- amorphous InGaZnO4 with a low mass density of 5.53 g cm⁻³, O atom (bonded to 1 In and 2 Ga; to 1 In, 2 Ga and 1 Zn without the defect; 2.85 Å from the defect) at an O vacancy (charge +2; the missing O was bonded to 2 In and 2 Ga; nearest metals In at 2.3 Å, Ga at 2.5 Å, In at 2.6 Å, Ga at 3.0 Å and Ga at 3.3 Å): r²SCAN (remark: not checked against measurements; a learned potential made the glass; without the cell's charged background, about 0.2 eV higher per unit of positive charge; with the core hole its sign may differ) initial-state O 1s binding energy relative to the average for oxygen in the defect-free film -0.19 eV, initial-state oxygen 1s core-electron binding energy minus that of the same atom without the defect 0.23 eV